Task: estimate the HISS result for silicon at the antimony position (SiSb) in SnSbTe3 in P2_1/m (1 in 8).
Answer: density of states within about 0.4 eV of the Fermi level 0.340 states/eV per atom

Q: What does r²SCAN give for Pd2Au7CuSn6 in Pm?
A: The density of states within about 0.4 eV of the Fermi level is 0.341 states/eV per atom.

Task: estimate the SG4 result for P substituting for Ge (next to 1 Ge and 3 Si) in SnGeSi4 in P3m1 (1 in 6).
Answer: density of states within about 0.4 eV of the Fermi level 0.190 states/eV per atom

Task: estimate the SOGGA result for a neutral In vacancy (next to 2 N) in In4NAs3 in Amm2 (32-atom cell).
Answer: density of states within about 0.4 eV of the Fermi level 0.360 states/eV per atom

Task: estimate the MS-PBEl result for a neutral gallium interstitial (Ga_i) in Al6Ga2Ag3 in R-3m (44-atom cell).
Answer: density of states within about 0.4 eV of the Fermi level 0.343 states/eV per atom

Q: What does GGA-PBEsol give for cadmium at the gallium position (CdGa) in GaTi4N2 in Cmcm (1 in 6)?
A: The density of states within about 0.4 eV of the Fermi level is 0.458 states/eV per atom.

Task: estimate the rMS-RPBEl result for a neutral strontium monovacancy (VSr) in Ir3MgSr2Sb4 in P-4m2 (30-atom cell).
Answer: density of states within about 0.4 eV of the Fermi level 0.566 states/eV per atom

Task: estimate the r²SCAN result for Y4GaTeSe2 in P2/m.
Answer: density of states within about 0.4 eV of the Fermi level 0.350 states/eV per atom

Task: estimate the r²SCAN result for neutral antisite aluminum on the germanium sublattice (AlGe) in Al3CuZr3Ge2 in P-62m (27-atom cell).
Answer: density of states within about 0.4 eV of the Fermi level 0.349 states/eV per atom

Q: What does GGA-PBEsol give for IrCr3V4 in P4/mmm?
A: The density of states within about 0.4 eV of the Fermi level is 0.622 states/eV per atom.

Task: estimate the GGA-PBEsol result for Co3MoSi4 in R3.
Answer: density of states within about 0.4 eV of the Fermi level 0.749 states/eV per atom

Q: What does SG4 give for Al4Cu3Pt2 in P2/m?
A: The density of states within about 0.4 eV of the Fermi level is 0.359 states/eV per atom.

Task: estimate the DFT-LDA result for S substituting for C (site 1 of 3) in CrZrTaC3 in Imm2 (1 in 15).
Answer: density of states within about 0.4 eV of the Fermi level 0.471 states/eV per atom, spin polarisation near the Fermi level 21.24 %, net spin moment of the cell 7.122 μB and largest spin moment on one atom 1.795 μB

Q: What does r2SCAN+rVV10 give for silver at the palladium position (AgPd) (next to 7 In, 6 Pd and 1 Zn) in In5ZnPd6 in C2/m (1 in 12)?
A: The density of states within about 0.4 eV of the Fermi level is 0.302 states/eV per atom.

Task: estimate the DFT-LDA result for GaCuPd2Sc4 in R-3m.
Answer: density of states within about 0.4 eV of the Fermi level 0.748 states/eV per atom

Q: What does v2-sregTM give for HgAg2GeS2Te2 in Fmm2?
A: The density of states within about 0.4 eV of the Fermi level is 0.106 states/eV per atom.